r2SCAN-D4/SMD//B3LYP-D4 with no outer waters gives the aqueous conversion of [Zr(C3H2O4)(OH)(H2O)4]⁺ (distorted pentagonal bipyramidal, singlet, ligand bound by 2 carboxyl O) to [Zr(C3H2O4)(OH)(H2O)3]⁺ (octahedral, singlet, ligand bound by 2 carboxyl O) (balanced by liquid water; ligand, in any protonation state: malonate) (remark: not checked against measurements) a standard Gibbs energy change at 25 °C of 11.2 kJ/mol.

ωB97M-V/SMD//B3LYP-D4 gives the first intermediate in the aqueous cleavage of the Ge-N bond of GeF3-NH2 (a cluster model of the oxidised surface of a nitride of Ge) by HF (3 further explicit waters, etchant at 1 mol/L, associative path; at this point: adduct) a Ge-N Wiberg bond order (bond to the leaving group) of 0.78, an intrinsic atomic orbital charge on the central Ge of 1.87 e and an intrinsic atomic orbital charge on the leaving N of -0.93 e.